reaction MoCp(CO)2(NO)(g) + 17/18 O3(g) → Mo(s) + 5/6 CpH(g) + 2 CO2(g) + 5/6 CO(g) + NO(g) | ωB97M-V with measured sublimation enthalpies (remark: this method missed its lab check) | ΔH_298K for the reaction: -7.18 eV